Simulation summary

Q: What does r2SCAN give for In4S4TeSe (space group Imm2)?
A: The volume per atom is 31.7 A^3/atom.

Q: What does PBEsol give for trigonal BaCaZn2Ge2 (space group P-3m1, #164) (remark: doubtful)?
A: The electron-phonon resistivity at 300 K is 94.3 μΩ·cm.

Q: What does PBEsol give for orthorhombic LiMgGaO3 (space group Imm2, #44)?
A: The θ_D from the mean sound velocity is 758.6 K.

Q: What does PBEsol give for V2NiSi2 (space group Immm)?
A: The volume per atom is 12.4 A^3/atom.

Q: What does HSE06 give for CoPtAl2 (space group P21)?
A: The net magnetic moment μ is 0.29 μB/atom.

Q: What does optB86b-vdW give for orthorhombic TiSiO4 (titanium orthosilicate) (space group Pnc2, #30)?
A: The volume per atom is 9.0 A^3/atom.

Q: What does TASK give for trigonal Li3CeBi2 (space group P-3m1, #164) (+0.75% biaxial strain in the (10-10) plane)?
A: The net magnetic moment μ is 0.17 μB/atom.

Q: What does HSE06@PBE give for NaYSe2 (space group R-3m)?
A: The calculated band gap is 2.76 eV.

Q: What does PBEsol give for spinel magnesium orthogermanate (-1% biaxial strain in the (001) plane)?
A: The calculated direct band gap is 3.300 eV.
Measurements on Mg2GeO4 (spinel, Fd-3m) find an optical gap of 5.1 eV (film, spectroscopic ellipsometry).

Q: What does PBEsol give for tetragonal InGa2AsSb2 (space group I-4m2, #119) (remark: without LO-TO splitting)?
A: The highest Γ-point phonon frequency is 229 1/cm.

Q: What does HSE06 give for tetragonal zircon BiVO4 (space group I41/amd) (+0.8% uniaxial strain along [100])?
A: The c-axis lattice parameter is 6.396 angstrom, the calculated density is 6.250 g/cm³, the average nearest-neighbor distance is 1.817 angstrom, the minimum first-shell coordination distance d_min of V is 1.701 angstrom, the longest V–neighbour distance in the first coordination sphere is 1.702 angstrom and the strain averaged over the two transverse directions is -0.145 %.
Experiment gives unstrained BiVO4 (dreyerite, I41/amd) a density of 6.25 g/cm³ (X-ray). Experiment gives unstrained BiVO4 (dreyerite, zircon type, I41/amd) a = 7.303, c = 6.458 Å.

Task: estimate the PBEsol result for CsMg4P2As (space group P4/mmm).
Answer: elastic constant C13 11.10 GPa, elastic constant C33 42.42 GPa, elastic constant C44 9.95 GPa, Voigt-Reuss-Hill Poisson ratio ν_VRH 0.235, longitudinal sound speed in the polycrystalline material 4.308 km/s and S-wave velocity of the polycrystalline material 2.534 km/s